Task: estimate the RPBE//r2SCAN+rVV10 result for the etch step *AlCl + *OH + HCl(g) → *AlCl-Cl + H2O(g) (HCl turning OH into H2O) on chlorinated α-Al2O3(0001), with 5.1 terminal Cl and 5.1 bridging OH per nm² (lateral cell area of 1.37 nm²) (remark: not checked against measurements).
Answer: adsorption energy before reaction (negative if bound) 0.38 eV and reaction energy (from the separated reactants to the separated products) 1.16 eV

Q: What does HSE give for a W-for-Ga substitution in IGZO (InGaZnO₄) [P2/m] (ordered cations, ground-state configuration in each charge state) (remark: the supercell may bias an open shell's anisotropy; not checked against measurements)?
A: The transition level above the valence band top at a hydrostatic volume change of -1.5% (+3/+2) is 2.146 eV, the transition level above the valence band top at a hydrostatic volume change of +1.5% (+3/+2) is 2.317 eV, the transition level above the valence band top at -2% biaxial strain in the (001) plane (+3/+2) is 2.287 eV, the transition level above the valence band top at +2% biaxial strain in the (001) plane (+3/+2) is 2.204 eV, the transition level above the valence band top at -1% strain under uniaxial stress along [100] (+3/+2) is 2.213 eV and the transition level above the valence band top at +1% strain under uniaxial stress along [100] (+3/+2) is 2.251 eV.